{"formula": "Ba2PbO4", "sg": "Pbam", "xc": "r2SCAN+D3(BJ)", "electron band mass [m_0]": 0.45}
{"formula": "BaFCl", "sg": "P4/nmm", "case": "-1.5% biaxial strain in the (100) plane", "xc": "AM05", "electron band mass [m_0]": 0.59}
{"formula": "wurtzite boron phosphide", "sg": "P63mc", "xc": "LDA", "electron band mass [m_0]": 0.33, "measured": "BP (zincblende, F-43m): electron mass = 0.67 m_e (300 K)"}
{"formula": "Li5SbO5", "sg": "C2/m", "case": "+3% uniaxial strain along [001], other dimensions held", "xc": "GLLB-SC", "electron band mass [m_0]": 0.62}
{"formula": "H2S (hydrogen sulphide)", "sg": "P42nm", "xc": "LDA", "electron band mass [m_0]": 0.35}
{"formula": "InGaAlAs3", "sg": "P63mc", "xc": "r²SCAN", "electron band mass [m_0]": 0.06}
{"formula": "AlLuSc2O6", "sg": "R3", "xc": "PW91", "electron band mass [m_0]": 1.94}
{"formula": "ordered BaZr0.5Ti0.5O3", "sg": "Amm2", "xc": "rSCAN", "remark": "doubtful: the result may have an error that comes from the set-up or the analysis", "electron band mass [m_0]": 1.32}
{"formula": "ordered In0.25Sc0.625Al0.125N", "sg": "P3m1", "case": "on the lattice of In2Ga5AlN8", "xc": "PW91", "electron band mass [m_0]": 0.41}
{"formula": "ScInGa2O6", "sg": "P3m1", "case": "+0.5% biaxial strain in the (0001) plane", "xc": "GGA-PBEsol", "electron band mass [m_0]": 0.23}
{"formula": "Mo4SSe7", "sg": "P3m1", "case": "+1% biaxial strain in the (0001) plane", "xc": "PBE+D3(BJ)", "remark": "doubtful", "electron band mass [m_0]": 0.71}
{"formula": "AlInO3", "sg": "R3", "xc": "GGA-PBE", "electron band mass [m_0]": 0.28}
{"formula": "InKP2S7", "sg": "C2", "case": "-3% biaxial strain in the (010) plane", "xc": "GGA-PBEsol", "electron band mass [m_0]": 1.27}
{"formula": "ordered In1.5Ga0.5O3", "sg": "R3", "xc": "GGA-PBE", "electron band mass [m_0]": 0.15}
{"formula": "MgZn4SeTe4", "sg": "Imm2", "xc": "GGA-PBE", "electron band mass [m_0]": 0.10}
{"formula": "SnCdO2", "sg": "P21/m", "case": "at 4 GPa", "xc": "r²SCAN", "electron band mass [m_0]": 0.35}